DFT results

(100)-oriented Ce₂Pd₂Cd surface in P4/mbm, 7.7 Å thick film | DFT (PBEsol) | mean nearest-neighbour distance: 2.844 Å | z_max − z_min of the slab's atomic positions: 6.260 Å | minimum interatomic distance: 2.814 Å
Ta2Cr in I4/mmm | HISS | calculated bandgap: 0.00 eV
Ga₃Al₃AsSb₅ in Pm, neutral Ga vacancy defect (site 3 of 3), 24-atom supercell, referenced to the pure elements | DFT (PBEsol) (remark: doubtful) | formation energy E_f: 2.01 eV
(001)-oriented Sc₂InN surface in Cmcm, 4.5 Å thick film | MS1 | density of states within about 0.2 eV of the Fermi energy: 0.565 states/eV per atom
(010)-oriented ScBi₃Se₆ surface in P2₁/m, 8.0 Å thick film | SOGGA | ionization potential: 5.26 eV
NbMoN in P3m1, (11-20) surface, 7.7 Å film | HSE06 hybrid DFT | calculated bandgap: 0.00 eV
Ti₆RuFe in I4/mmm | PET-OMat-S (machine-learned potential) | softest optical mode frequency at q = 0 (negative if unstable): 154.2 cm^-1
Ga3BN3P in P3m1 | HSE06 hybrid DFT | calculated bandgap: 1.34 eV